Calculated properties

| crystal | case | method | remark | self-interstitial formation energy in Si [eV] |
|---|---|---|---|---|
| Si self-diffusion along the Σ19 (331)[1-10] symmetric tilt grain boundary in diamond-cubic Si | charge 0 | DFT-r2SCAN | not checked against measurements | 2.86 |